First-principles data

- Pt in place of one Mo atom 2.5 Å below the Mo(111) surface: rev-vdW-DF2 vertical offset of Pt above the highest atoms of the clean substrate -2.52 Å, shift of Pt from its lattice site 0.07 Å, distance between Pt and the closest Mo atom 2.67 Å, Bader net atomic charge Q(Pt) -1.13 e, maximum host-atom displacement 0.14 Å